Computed values

At the DD-r2SCAN level, the Mg–H complex (Mg_Hf–H_i) in monoclinic HfO2 (P21/c) (N↑ − N↓ equivalent to 1 μB at q = 0 and 0 μB at q = -1) (remark: one charge is never the lowest (negative U); the host also self-traps holes; such values missed their lab check) shows an E_abs for hole photoemission to the valence band from q = 0 (vertical) of 2.84 eV. According to DD-r2SCAN, a Mn dopant on a Zr site (Mn_Zr) in monoclinic ZrO2 (P21/c) (N↑ − N↓ equivalent to 1 μB at q = +2 and 2 μB at q = +1) (remark: the spin is unsure; may be a broken-symmetry spin state; the host also self-traps holes; such values missed their lab check) has an E_abs for hole photoemission to the valence band from q = +2 (vertical) of 1.96 eV. According to r²SCAN, the N–Zn complex (N_O–Zn_Ga) in monoclinic Ga1 In1 O4 Zn1 (P2/m) (ordered cation arrangement, at the O site with 1 Ga and 3 In nearest neighbours, mean distance 2.15 Å, net magnetization 1 μB in charge state +3 and 2 μB in charge state +2, metastable structure in charge state +2) (remark: it has rearranged away from the named sites; an unsure charge correction; such energies were too low in their lab check) has an E_opt (vertical), electron photoionization to the conduction band from charge +2 of 0.92 eV and a vertical emission energy for radiative capture of a hole by the defect in charge state +2 of 0.87 eV. According to DD-r2SCAN, the B–vacancy complex (B_Ga–V_As) in As1 Ga1 (spin magnetic moments of 1 and 0 μB in charge states 0 and -1, respectively, metastable in charge state 0) (remark: the same atoms are lower as another defect; a lower electronic state was found; the pair isn't bound at some charges; such values missed their lab check) has an E_opt (vertical), electron photoionization to the conduction band from charge -1 of 0.81 eV and a vertical emission energy for radiative capture of a hole by the defect in charge state -1 of 0.54 eV. According to HSE, the Al–vacancy complex (Al_Ga–V_O) in monoclinic Ga2O3 (O site with 3 Ga neighbours at a mean 1.91 Å and Ga site with 6 O neighbours at a mean 2.00 Å, magnetic moment 0 μ_B at q = +2 and 1 μ_B at q = +1, metastable configuration at q = +2) (remark: one charge is never the lowest (negative U); the pair isn't bound at some charges; such energies were too low in their lab check) has an E_opt (vertical), electron photoionization to the conduction band from charge +1 of 2.89 eV. At the r²SCAN level, Si on C's site next to interstitial H in 4H-SiC (P63mc) (on the hexagonal site of C, net spin 0 μB at charge +1 and 1 μB at charge 0, in a metastable form at charge +1) (remark: one charge is never the lowest (negative U); such energies were too low in their lab check) shows an E_opt (vertical), electron photoionization to the conduction band from charge 0 of 1.87 eV and a vertical emission energy for radiative capture of a hole by the defect in charge state 0 of 0.74 eV. At the HSE level, the Zr–H complex (Zr_Si–H_i) in low quartz (SiO2) (spin magnetic moments of 1 and 0 μB in charge states 0 and -1, respectively, metastable in charge state -1) (remark: one charge is never the lowest (negative U); such energies were too low in their lab check) shows an E_opt (vertical), electron photoionization to the conduction band from charge -1 of 5.34 eV and a vertical emission energy for radiative capture of a hole by the defect in charge state -1 of 2.48 eV. According to HISS, Zn on Si's site next to interstitial O in diamond cubic Si (Fd-3m) (net spin 1 μB at charge -1 and 0 μB at charge -2) (remark: the pair isn't bound at some charges; such values missed their lab check) has an E_opt (vertical), electron photoionization to the conduction band from charge -2 of 0.61 eV and a vertical emission energy for radiative capture of a hole by the defect in charge state -2 of 0.81 eV.